Relaxed structures from a DFT study of interstitial N at the threading edge (a-type) dislocation in GaN (P63mc)

They can include metastable forms and reference structures, such as a clean host or a free molecule. Learned potentials proposed many of the starting structures, and made any amorphous part.

The defect in the dipole's cell (Ga340N341, charge -2, net moment 1 μB), relaxed in r2SCAN:
681
Lattice="27.1075 0 -0.0001 1.6682 27.6389 -0.0003 0 0 10.3674" pbc="T T T"
Ga 20.962 19.493 0.003
Ga 21.635 22.417 0.023
Ga 18.236 19.51 0.055
N 18.974 21.318 0.064
N 26.309 0.409 1.949
N 22.801 5.651 1.949
N 26.091 5.761 1.949
N 18.019 8.406 1.944
N 21.152 8.39 1.941
N 14.917 8.514 1.945
N 24.287 8.465 1.939
N 27.388 8.623 1.936
N 11.889 8.717 1.94
N 3.293 8.843 1.925
N 9.057 9.118 1.897
N 6.109 9.217 1.881
N 19.604 11.169 1.934
N 22.669 11.205 1.931
N 16.554 11.255 1.938
N 25.706 11.36 1.931
N 13.556 11.457 1.938
N 1.595 11.576 1.929
N 4.534 11.849 1.916
N 10.63 11.76 1.925
N 7.598 11.925 1.917
N 21.125 13.939 1.918
N 18.093 13.979 1.93
N 24.13 14.095 1.922
N 15.109 14.192 1.935
N 27.114 14.321 1.927
N 2.991 14.543 1.926
N 12.152 14.462 1.935
N 9.125 14.629 1.931
N 6.045 14.653 1.928
N 19.602 16.66 1.909
N 22.579 16.805 1.903
N 16.634 16.899 1.927
N 25.537 17.066 1.917
N 13.685 17.188 1.939
N 1.433 17.263 1.926
N 4.491 17.387 1.932
N 7.581 17.419 1.935
N 10.658 17.356 1.937
N 20.984 19.523 1.866
N 23.883 19.805 1.898
N 15.297 19.904 1.938
N 26.903 19.973 1.92
N 2.888 20.101 1.932
N 12.252 20.079 1.938
N 6.019 20.169 1.938
N 9.151 20.163 1.94
N 17.29 22.515 1.932
N 21.75 22.451 1.897
N 24.976 22.591 1.924
N 14.079 22.728 1.936
N 28.233 22.748 1.934
N 4.376 22.862 1.941
N 7.615 22.904 1.945
N 10.846 22.861 1.945
N 16.015 25.281 1.949
N 26.397 25.328 1.942
N 2.647 25.48 1.945
N 19.525 0.15 1.954
N 16.171 0.199 1.959
N 22.919 0.265 1.951
N 12.75 0.418 1.958
N 2.59 0.569 1.953
N 9.341 0.634 1.962
N 5.975 0.695 1.961
N 17.869 2.893 1.954
N 21.182 2.894 1.952
N 14.538 2.989 1.958
N 24.531 2.995 1.95
N 0.797 3.138 1.952
N 11.131 3.201 1.963
N 4.21 3.316 1.958
N 7.671 3.443 1.974
N 19.542 5.618 1.95
N 16.284 5.666 1.954
N 12.988 5.801 1.96
N 2.312 5.926 1.953
N 9.588 6.072 1.972
N 5.73 6.199 1.963
N 18.172 19.477 1.952
N 19.506 25.004 1.963
N 23.002 25.182 1.955
N 12.624 25.495 1.953
N 5.981 25.595 1.951
N 9.294 25.606 1.953
Ga 18.728 21.256 2.409
Ga 22.476 18.661 2.526
Ga 23.342 21.6 2.525
Ga 16.191 2.048 2.583
Ga 19.52 1.995 2.581
Ga 22.877 2.091 2.582
Ga 26.247 2.236 2.582
Ga 12.799 2.254 2.588
Ga 2.538 2.405 2.585
Ga 9.37 2.486 2.592
Ga 5.96 2.551 2.589
Ga 17.902 4.732 2.585
Ga 21.175 4.733 2.583
Ga 14.609 4.829 2.587
Ga 24.471 4.826 2.582
Ga 0.688 4.967 2.582
Ga 11.24 5.033 2.594
Ga 4.089 5.152 2.586
Ga 7.713 5.299 2.632
Ga 16.432 7.504 2.59
Ga 19.579 7.458 2.587
Ga 22.74 7.491 2.585
Ga 13.324 7.629 2.593
Ga 25.891 7.595 2.584
Ga 1.883 7.743 2.585
Ga 10.295 7.842 2.596
Ga 4.875 7.946 2.584
Ga 18.055 10.243 2.589
Ga 21.145 10.228 2.585
Ga 24.23 10.304 2.584
Ga 14.996 10.354 2.592
Ga 27.273 10.464 2.583
Ga 11.994 10.561 2.589
Ga 3.16 10.677 2.58
Ga 9.073 10.921 2.589
Ga 6.08 10.995 2.583
Ga 19.6 13 2.583
Ga 22.664 13.037 2.578
Ga 16.55 13.088 2.59
Ga 25.682 13.201 2.578
Ga 13.557 13.301 2.589
Ga 1.564 13.418 2.579
Ga 10.598 13.58 2.59
Ga 4.543 13.656 2.584
Ga 7.58 13.724 2.587
Ga 18.067 15.804 2.584
Ga 21.125 15.76 2.567
Ga 24.117 15.934 2.569
Ga 15.092 16.029 2.592
Ga 27.091 16.167 2.573
Ga 12.132 16.296 2.59
Ga 2.99 16.368 2.581
Ga 9.108 16.449 2.589
Ga 6.043 16.472 2.586
Ga 19.635 18.472 2.575
Ga 16.646 18.712 2.639
Ga 25.431 18.913 2.56
Ga 13.732 19.033 2.589
Ga 1.369 19.097 2.574
Ga 4.467 19.216 2.581
Ga 7.585 19.248 2.585
Ga 10.687 19.188 2.588
Ga 15.632 21.721 2.592
Ga 26.635 21.793 2.558
Ga 2.774 21.93 2.572
Ga 12.435 21.907 2.58
Ga 6.004 22.001 2.579
Ga 9.222 21.995 2.581
Ga 21.32 24.145 2.57
Ga 17.676 24.29 2.586
Ga 24.732 24.402 2.556
Ga 14.273 24.547 2.576
Ga 28.107 24.571 2.57
Ga 4.335 24.694 2.577
Ga 7.638 24.739 2.58
Ga 10.937 24.693 2.58
Ga 19.513 26.879 2.576
Ga 22.915 26.991 2.579
Ga 16.087 27.107 2.581
Ga 26.311 27.149 2.576
Ga 2.594 27.309 2.579
Ga 12.678 27.331 2.583
Ga 5.971 27.436 2.581
Ga 9.316 27.448 2.583
Ga 7.553 8.421 2.715
N 18.79 21.364 4.358
N 19.525 2.022 4.546
N 16.187 2.081 4.549
N 22.874 2.112 4.544
N 26.247 2.268 4.542
N 2.538 2.437 4.548
N 17.904 4.749 4.544
N 21.178 4.75 4.541
N 24.467 4.843 4.539
N 14.611 4.851 4.548
N 0.68 4.988 4.54
N 16.437 7.502 4.536
N 19.581 7.458 4.535
N 22.739 7.491 4.532
N 13.337 7.62 4.533
N 25.881 7.59 4.528
N 1.859 7.73 4.522
N 10.32 7.82 4.526
N 4.834 7.919 4.511
N 7.542 8.133 4.514
N 18.051 10.231 4.531
N 21.146 10.216 4.527
N 14.988 10.337 4.533
N 24.235 10.288 4.525
N 27.278 10.443 4.524
N 11.982 10.541 4.531
N 3.166 10.657 4.519
N 9.055 10.873 4.509
N 6.09 10.957 4.498
N 19.596 12.98 4.521
N 22.673 13.014 4.516
N 16.537 13.071 4.528
N 25.698 13.175 4.518
N 13.542 13.281 4.532
N 1.581 13.393 4.521
N 4.557 13.633 4.515
N 10.58 13.552 4.523
N 7.577 13.701 4.516
N 21.132 15.73 4.496
N 18.064 15.788 4.515
N 24.136 15.901 4.506
N 15.094 16.021 4.535
N 27.11 16.137 4.517
N 3.004 16.348 4.521
N 12.121 16.272 4.53
N 9.102 16.431 4.527
N 6.048 16.456 4.524
N 19.627 18.463 4.492
N 22.542 18.596 4.463
N 25.461 18.878 4.504
N 13.739 19.009 4.532
N 1.383 19.081 4.521
N 4.474 19.207 4.528
N 7.587 19.239 4.531
N 10.686 19.174 4.534
N 23.429 21.584 4.505
N 15.643 21.722 4.539
N 26.65 21.795 4.525
N 2.779 21.936 4.532
N 12.434 21.908 4.54
N 6.006 22.006 4.536
N 9.221 21.998 4.539
N 17.688 24.365 4.54
N 24.74 24.437 4.529
N 14.268 24.579 4.543
N 28.111 24.598 4.535
N 4.338 24.715 4.54
N 10.933 24.712 4.544
N 7.638 24.756 4.543
N 19.513 26.923 4.55
N 22.904 27 4.549
N 16.078 27.154 4.547
N 26.314 27.185 4.539
N 2.597 27.342 4.542
N 5.973 27.462 4.547
N 12.792 2.292 4.552
N 9.362 2.515 4.561
N 5.96 2.575 4.559
N 11.238 5.063 4.557
N 4.082 5.177 4.55
N 7.692 5.315 4.587
N 16.702 18.736 4.563
N 21.28 24.153 4.551
N 12.669 27.366 4.55
N 9.312 27.473 4.55
Ga 22.572 16.81 5.15
Ga 21.032 19.563 5.131
Ga 23.866 19.777 5.138
Ga 21.589 22.247 5.118
Ga 24.944 22.603 5.149
Ga 16.169 0.215 5.169
Ga 19.522 0.159 5.17
Ga 22.901 0.265 5.171
Ga 12.756 0.44 5.176
Ga 26.3 0.434 5.171
Ga 2.588 0.597 5.173
Ga 5.976 0.712 5.175
Ga 9.346 0.651 5.176
Ga 17.871 2.904 5.173
Ga 21.181 2.907 5.172
Ga 14.539 3.009 5.174
Ga 24.523 3.009 5.172
Ga 0.792 3.163 5.172
Ga 11.134 3.227 5.176
Ga 4.209 3.347 5.172
Ga 7.672 3.451 5.176
Ga 19.544 5.625 5.174
Ga 16.291 5.672 5.174
Ga 22.799 5.66 5.171
Ga 12.997 5.809 5.172
Ga 26.082 5.769 5.168
Ga 2.303 5.936 5.163
Ga 9.588 6.089 5.169
Ga 5.741 6.235 5.159
Ga 18.022 8.403 5.178
Ga 21.152 8.389 5.175
Ga 14.923 8.505 5.181
Ga 24.284 8.46 5.173
Ga 27.378 8.609 5.173
Ga 11.897 8.699 5.182
Ga 3.279 8.821 5.171
Ga 9.019 9.062 5.165
Ga 6.126 9.165 5.153
Ga 19.603 11.166 5.177
Ga 22.672 11.199 5.173
Ga 16.55 11.25 5.181
Ga 25.71 11.347 5.172
Ga 13.551 11.445 5.181
Ga 1.599 11.557 5.171
Ga 10.61 11.734 5.176
Ga 4.547 11.825 5.17
Ga 7.593 11.902 5.173
Ga 21.127 13.941 5.17
Ga 18.093 13.987 5.177
Ga 24.135 14.087 5.166
Ga 15.107 14.193 5.183
Ga 27.122 14.303 5.168
Ga 12.14 14.445 5.18
Ga 3.002 14.525 5.173
Ga 6.049 14.641 5.176
Ga 9.118 14.615 5.179
Ga 19.619 16.696 5.154
Ga 16.666 16.926 5.2
Ga 25.535 17.049 5.16
Ga 1.435 17.248 5.17
Ga 13.692 17.179 5.182
Ga 10.661 17.344 5.182
Ga 4.494 17.378 5.175
Ga 7.583 17.412 5.179
Ga 18.301 19.678 5.162
Ga 15.337 19.909 5.189
Ga 26.889 19.964 5.162
Ga 2.883 20.099 5.171
Ga 12.279 20.072 5.182
Ga 6.021 20.168 5.176
Ga 9.162 20.16 5.18
Ga 17.454 22.487 5.178
Ga 14.122 22.731 5.184
Ga 28.218 22.761 5.164
Ga 4.373 22.873 5.171
Ga 7.62 22.912 5.175
Ga 10.864 22.866 5.177
Ga 19.499 25.019 5.164
Ga 22.954 25.129 5.16
Ga 16.037 25.293 5.182
Ga 26.376 25.347 5.164
Ga 2.639 25.503 5.17
Ga 12.639 25.51 5.174
Ga 5.982 25.613 5.173
Ga 9.301 25.62 5.175
N 19.525 0.146 7.139
N 16.171 0.206 7.14
N 22.908 0.244 7.134
N 12.746 0.426 7.142
N 26.305 0.404 7.133
N 2.589 0.568 7.137
N 9.34 0.636 7.146
N 5.975 0.694 7.145
N 17.871 2.893 7.137
N 21.182 2.891 7.136
N 14.537 2.992 7.142
N 24.527 2.988 7.134
N 0.796 3.136 7.136
N 11.13 3.204 7.147
N 4.21 3.315 7.142
N 19.542 5.618 7.134
N 22.801 5.65 7.132
N 16.285 5.667 7.138
N 12.988 5.803 7.144
N 26.089 5.758 7.133
N 2.311 5.926 7.136
N 5.729 6.199 7.147
N 18.02 8.407 7.127
N 21.152 8.39 7.125
N 14.918 8.516 7.128
N 24.287 8.464 7.123
N 27.387 8.622 7.12
N 11.891 8.721 7.124
N 3.293 8.842 7.109
N 9.058 9.12 7.08
N 6.109 9.217 7.064
N 19.604 11.17 7.118
N 22.67 11.203 7.114
N 16.555 11.259 7.121
N 25.705 11.36 7.115
N 13.562 11.469 7.123
N 1.595 11.576 7.113
N 4.535 11.85 7.099
N 10.632 11.763 7.109
N 7.599 11.926 7.1
N 21.128 13.936 7.102
N 18.096 13.983 7.11
N 24.129 14.096 7.105
N 15.126 14.222 7.123
N 27.114 14.322 7.11
N 2.991 14.543 7.11
N 12.157 14.468 7.119
N 9.128 14.63 7.115
N 6.047 14.654 7.112
N 19.614 16.635 7.07
N 22.575 16.807 7.082
N 16.689 16.973 7.131
N 25.535 17.067 7.101
N 13.701 17.2 7.122
N 1.432 17.264 7.11
N 4.492 17.387 7.116
N 7.584 17.419 7.12
N 10.667 17.356 7.122
N 21.015 19.483 7.058
N 18.372 19.74 7.113
N 23.881 19.798 7.077
N 15.339 19.929 7.121
N 26.901 19.975 7.103
N 2.888 20.102 7.116
N 12.277 20.077 7.124
N 6.022 20.169 7.122
N 9.161 20.162 7.125
N 21.541 22.344 7.102
N 17.358 22.541 7.085
N 24.936 22.588 7.109
N 14.098 22.727 7.135
N 28.221 22.747 7.119
N 4.373 22.861 7.126
N 7.616 22.902 7.13
N 10.853 22.858 7.132
N 19.51 25.022 7.138
N 22.971 25.125 7.127
N 16.008 25.303 7.141
N 26.387 25.32 7.126
N 2.644 25.478 7.129
N 12.624 25.497 7.137
N 5.98 25.594 7.135
N 9.294 25.604 7.138
N 7.671 3.444 7.158
N 9.588 6.075 7.156
Ga 19.59 18.409 7.719
Ga 22.524 18.626 7.74
Ga 25.439 18.912 7.749
Ga 20.088 21.067 7.691
Ga 23.353 21.576 7.724
Ga 15.745 21.753 7.73
Ga 26.624 21.791 7.745
Ga 21.275 24.176 7.744
Ga 17.691 24.261 7.74
Ga 19.523 1.993 7.765
Ga 16.191 2.052 7.766
Ga 22.872 2.08 7.764
Ga 26.246 2.232 7.766
Ga 12.797 2.259 7.771
Ga 2.537 2.404 7.769
Ga 9.369 2.486 7.776
Ga 5.959 2.551 7.773
Ga 17.902 4.732 7.768
Ga 21.176 4.731 7.766
Ga 14.609 4.831 7.77
Ga 24.469 4.822 7.766
Ga 0.687 4.965 7.766
Ga 11.239 5.036 7.778
Ga 4.088 5.151 7.77
Ga 7.712 5.3 7.816
Ga 16.432 7.506 7.773
Ga 19.579 7.458 7.77
Ga 22.74 7.49 7.768
Ga 13.324 7.631 7.776
Ga 25.891 7.593 7.768
Ga 1.883 7.742 7.768
Ga 10.296 7.845 7.779
Ga 4.876 7.946 7.768
Ga 18.056 10.245 7.772
Ga 21.145 10.227 7.769
Ga 24.23 10.303 7.768
Ga 14.997 10.358 7.775
Ga 27.273 10.463 7.766
Ga 11.998 10.568 7.773
Ga 3.16 10.677 7.764
Ga 9.076 10.923 7.772
Ga 6.08 10.995 7.766
Ga 19.601 12.999 7.766
Ga 22.666 13.033 7.763
Ga 16.552 13.094 7.772
Ga 25.682 13.201 7.762
Ga 13.57 13.318 7.771
Ga 1.564 13.418 7.763
Ga 10.604 13.584 7.773
Ga 4.544 13.657 7.768
Ga 7.583 13.726 7.771
Ga 21.132 15.749 7.757
Ga 18.072 15.801 7.77
Ga 24.119 15.931 7.752
Ga 15.129 16.078 7.772
Ga 27.091 16.167 7.758
Ga 12.148 16.303 7.773
Ga 2.99 16.369 7.765
Ga 6.045 16.473 7.769
Ga 9.114 16.451 7.772
Ga 16.796 18.863 7.754
Ga 13.778 19.045 7.773
Ga 1.369 19.098 7.759
Ga 4.468 19.217 7.765
Ga 7.591 19.249 7.768
Ga 10.704 19.19 7.77
Ga 2.769 21.93 7.757
Ga 12.456 21.907 7.762
Ga 6.004 22 7.763
Ga 9.228 21.994 7.765
Ga 24.728 24.401 7.752
Ga 14.282 24.549 7.755
Ga 28.104 24.57 7.756
Ga 4.334 24.693 7.761
Ga 7.639 24.738 7.764
Ga 10.94 24.691 7.763
Ga 19.506 26.888 7.759
Ga 22.904 26.966 7.756
Ga 16.085 27.117 7.764
Ga 26.308 27.144 7.761
Ga 2.593 27.307 7.763
Ga 12.678 27.332 7.766
Ga 5.971 27.435 7.765
Ga 9.316 27.448 7.767
Ga 7.555 8.422 7.899
N 19.572 18.406 9.638
N 20.23 21.255 9.645
N 19.525 2.029 9.729
N 16.185 2.087 9.733
N 22.878 2.121 9.725
N 12.792 2.292 9.737
N 26.248 2.269 9.726
N 2.538 2.437 9.732
N 9.363 2.514 9.745
N 5.96 2.575 9.743
N 17.904 4.752 9.727
N 21.178 4.752 9.724
N 24.469 4.846 9.722
N 14.61 4.852 9.731
N 0.681 4.989 9.724
N 11.237 5.063 9.741
N 4.082 5.177 9.734
N 16.437 7.502 9.719
N 19.581 7.459 9.718
N 22.739 7.492 9.715
N 13.336 7.62 9.717
N 25.882 7.591 9.712
N 1.859 7.731 9.706
N 10.319 7.82 9.709
N 4.834 7.919 9.695
N 7.541 8.133 9.697
N 18.05 10.229 9.714
N 21.146 10.215 9.711
N 14.986 10.335 9.716
N 24.235 10.289 9.709
N 27.278 10.444 9.707
N 11.98 10.54 9.713
N 3.165 10.657 9.702
N 9.054 10.873 9.693
N 6.09 10.957 9.682
N 19.595 12.977 9.704
N 22.673 13.014 9.7
N 16.532 13.064 9.71
N 25.695 13.178 9.702
N 13.538 13.279 9.713
N 1.579 13.394 9.704
N 4.556 13.633 9.699
N 10.579 13.552 9.707
N 7.576 13.701 9.699
N 21.126 15.728 9.684
N 18.053 15.767 9.7
N 24.127 15.906 9.688
N 15.08 16.014 9.709
N 27.104 16.141 9.7
N 3.001 16.349 9.705
N 12.119 16.273 9.713
N 9.1 16.431 9.71
N 6.046 16.457 9.707
N 22.508 18.605 9.655
N 16.674 18.727 9.683
N 25.439 18.885 9.689
N 13.739 19.013 9.716
N 1.373 19.083 9.705
N 4.47 19.207 9.711
N 7.585 19.24 9.715
N 10.686 19.174 9.716
N 23.378 21.59 9.68
N 15.695 21.724 9.713
N 26.635 21.796 9.705
N 2.774 21.936 9.715
N 12.447 21.907 9.723
N 6.005 22.006 9.72
N 9.225 21.998 9.723
N 21.293 24.265 9.712
N 17.705 24.35 9.721
N 24.733 24.44 9.717
N 14.274 24.577 9.727
N 28.109 24.598 9.718
N 4.338 24.714 9.723
N 10.936 24.711 9.727
N 7.639 24.755 9.726
N 19.505 26.94 9.734
N 22.915 27.027 9.722
N 16.082 27.156 9.733
N 26.315 27.186 9.722
N 2.597 27.342 9.726
N 12.671 27.364 9.734
N 5.973 27.462 9.731
N 9.313 27.473 9.734
N 7.692 5.315 9.771
Ga 2.303 5.937 10.346
Ga 5.741 6.235 10.343
Ga 9.019 9.062 10.349
Ga 6.126 9.165 10.337
Ga 22.564 16.812 10.347
Ga 25.528 17.052 10.345
Ga 23.836 19.784 10.339
Ga 26.876 19.965 10.349
Ga 17.433 22.513 10.345
Ga 24.922 22.598 10.342
Ga 14.139 22.728 10.346
Ga 28.21 22.759 10.348
Ga 16.169 0.224 10.356
Ga 19.524 0.168 10.351
Ga 22.907 0.277 10.354
Ga 12.756 0.44 10.359
Ga 26.301 0.435 10.355
Ga 2.588 0.597 10.357
Ga 9.347 0.65 10.359
Ga 5.976 0.711 10.358
Ga 17.87 2.907 10.356
Ga 21.183 2.91 10.355
Ga 14.538 3.011 10.358
Ga 24.526 3.014 10.355
Ga 0.792 3.164 10.355
Ga 11.133 3.226 10.36
Ga 4.209 3.347 10.355
Ga 7.672 3.45 10.36
Ga 19.544 5.625 10.357
Ga 16.29 5.673 10.358
Ga 22.8 5.661 10.355
Ga 12.996 5.81 10.356
Ga 26.083 5.771 10.352
Ga 9.588 6.089 10.352
Ga 18.022 8.402 10.362
Ga 21.152 8.389 10.359
Ga 14.922 8.503 10.365
Ga 24.284 8.461 10.357
Ga 27.379 8.611 10.356
Ga 11.896 8.698 10.365
Ga 3.279 8.822 10.354
Ga 16.548 11.246 10.365
Ga 19.602 11.164 10.361
Ga 22.672 11.199 10.358
Ga 25.709 11.349 10.356
Ga 13.549 11.443 10.363
Ga 1.598 11.558 10.355
Ga 10.609 11.734 10.359
Ga 4.547 11.825 10.354
Ga 7.593 11.903 10.356
Ga 21.126 13.937 10.356
Ga 18.086 13.973 10.365
Ga 24.133 14.09 10.351
Ga 15.103 14.188 10.362
Ga 27.12 14.305 10.352
Ga 12.138 14.445 10.363
Ga 3 14.526 10.356
Ga 6.048 14.641 10.359
Ga 9.117 14.615 10.362
Ga 19.603 16.669 10.362
Ga 16.648 16.911 10.357
Ga 1.431 17.249 10.354
Ga 13.688 17.179 10.366
Ga 10.659 17.345 10.364
Ga 4.492 17.378 10.359
Ga 7.581 17.412 10.362
Ga 15.338 19.906 10.364
Ga 2.878 20.099 10.355
Ga 12.277 20.072 10.363
Ga 6.019 20.168 10.359
Ga 9.161 20.16 10.362
Ga 4.37 22.872 10.354
Ga 7.621 22.912 10.358
Ga 10.87 22.866 10.357
Ga 19.513 25.046 10.356
Ga 22.962 25.174 10.362
Ga 16.039 25.296 10.351
Ga 26.375 25.346 10.352
Ga 2.639 25.502 10.354
Ga 12.641 25.508 10.356
Ga 5.982 25.612 10.356
Ga 9.302 25.619 10.358
